Simulation summary

K2COS2·2H2O in P1 by G0W0 from HSE06 -> smallest direct quasiparticle gap from G0W0 on top of HSE06 5.82 eV, smallest vertical gap relative to the band gap E_g, both from HSE06-based G₀W₀ 0.00 eV
F7Sc2Tl in I4/mmm by r²SCAN -> net magnetic moment μ 0.00 μ_B/atom
BaCu2Te2 in Pnma by r²SCAN -> crystal density 6.67 g cm⁻³, energy relative to the most stable decomposition products 20 meV/atom, cohesive energy of the solid 3.74 eV per atom
Ge2HoNbRu4 in I41/amd by GGA-PBE -> K_0 196 GPa
Cu2O2Sr in I41/amd by r²SCAN -> formation energy from the elements -1.52 eV per atom
Mn2O3 in R-3, transition: Néel by r2SCAN+U fit to orders, mean field -> MFA antiferromagnetic transition temperature T_N by energy-mapping analysis 208 K
La4Cu3ReO12 in R3m by r²SCAN -> formation energy from the elements -2.42 eV per atom
CrO6OsSr2 in I4/m, transition: Curie by r2SCAN linear response, Monte Carlo -> Curie point from linear-response theory 566 K [measured: CrO6OsSr2 (double perovskite): Curie temperature 725 K (approximate)]
BiF6Rb in P42/m by PBE0 -> formation energy from the elements -2.27 eV per atom
LiMgZrN2 in P3m1 by r²SCAN -> calculated electronic band gap 0.00 eV
Bi2O2Te in I4/mmm by HSE -> calculated electronic band gap 0.30 eV
PbVO3 in Pnma by a study of an altermagnet's splitting in HSE06 (with r2SCAN+U's k-mesh correction) (remark: from a coarse k-mesh) -> average altermagnetic spin splitting (HSE06) 0.011 eV
CsKAu2 in Fm-3m, start: r²SCAN by GW (G0W0 from r2SCAN) -> calculated electronic band gap 1.50 eV
F6GaRbTl2 in Fm-3m by r²SCAN -> formation energy from the elements -2.56 eV per atom
Ba5PbPdTl in Fmmm by r²SCAN -> formation energy from the elements -0.55 eV per atom
HfLuO6Ta in Cm by r2SCANh -> calculated electronic band gap 4.78 eV